Computed values

- LiBeBi in P63mc: PET-OMAD-S+D3(BJ) (machine-learned potential) elastic constant C44 41.79 GPa, Poisson's ratio νH in the Hill approximation 0.189, longitudinal wave velocity of the polycrystalline aggregate 3.990 km/s, S-wave velocity of the polycrystalline material 2.471 km/s, θD from elastic constants 315.2 K